First-principles data

According to BLYP, Ru2PtCuAl2(100) [Cmmm] (8.3 Å film) has a WF of 4.3 eV.

At the DFT-r2SCAN level, YScPt2(110) [Fm-3m] (4.8 Å film) shows a WF of 3.1 eV.

According to MS1, the (010) surface of TaV5C6 [C2/m] (13.3 Å film) has a WF of 4.2 eV.

At the DFT-HSE06 level, CoPd4Ni3(11-20) [P3m1] (6.6 Å film) shows a WF of 4.4 eV.

According to DFT-HSE06, the (100) surface of NbCo5 [Cmmm] (5.3 Å film) has a WF of 4.1 eV.

At the DFT-r2SCAN level, Pt2In3(0001) [P-3m1] (11.1 Å film) (remark: doubtful) shows a WF of 4.2 eV.

According to r2SCAN+SOC, BaZn2Sb2(100) [P4/nmm] (12.6 Å film) has a WF of 3.7 eV.

At the DFT-r2SCAN level, a thin (11-20)-oriented layer of SrPdSb (about 9 Å thick (on the ordered crystal's own axes), with As for the outermost Sb) shows a WF of 3.6 eV.

At the DFT-r2SCAN level, ScSb(11-20) [P6_3/mmc] (10.2 Å film) shows a WF of 4.3 eV.

According to DFT-r2SCAN, the (10-10) surface of Zr6Ga2Al [P-62m] (6.5 Å film) has a WF of 3.6 eV.

At the DFT-r2SCAN level, a thin (100)-oriented layer of Cr4Ru (about 10 Å thick ({210} on the underlying cubic axes), with Ta for the outermost Cr) (remark: doubtful) shows a WF of 4.0 eV.

According to DFT-r2SCAN, a thin (100)-oriented layer of Ta2NbAl2 (about 14 Å thick (on the ordered crystal's own axes), with In for the outermost Al) has a WF of 4.4 eV.

At the r2SCAN+SOC level, Ca2Rh(101) [I4/mcm] (6.9 Å film) shows a WF of 3.0 eV.

At the DFT-PBEsol level, the Zr_Sc defect in a sheet of ScInS3 (1 in 4) (remark: doubtful) shows a WF of 4.9 eV.

According to DFT-HSE06, ZrB12(001) [Fm-3m] (11.0 Å film) has a WF of 5.3 eV.

According to HISS, Hf8Sn(110) [I4/mmm] (13.4 Å film) has a WF of 4.0 eV.

According to DFT-PBEsol, CoPt(11-20) [R3m] (4.0 Å film) has a WF of 5.0 eV.

At the DFT-r2SCAN level, Hf5Fe4Cu(101) [P4/mmm] (12.1 Å film) shows a WF of 3.9 eV.

At the DFT-PBEsol level, Ni4Au2Si7(001) [C2/m] (14.9 Å film) shows a WF of 4.9 eV.

At the HSE12s level, CaSc2In3(110) [P4/mmm] (10.1 Å film) shows a WF of 3.6 eV.

According to r2SCAN+SOC, Hf4C3N(110) [P4/mmm] (11.4 Å film) has a WF of 3.4 eV.

According to DFT-r2SCAN, Ta4N5(100) [I4/m] (10.2 Å film) has a WF of 3.0 eV.

According to DFT-HSE06, the (110) surface of Pt8Pd [I4/mmm] (17.6 Å film) has a WF of 5.8 eV.

According to DFT-HSE06, La2IrRhB2N2(001) [P-4m2] (7.5 Å film) has a WF of 1.8 eV.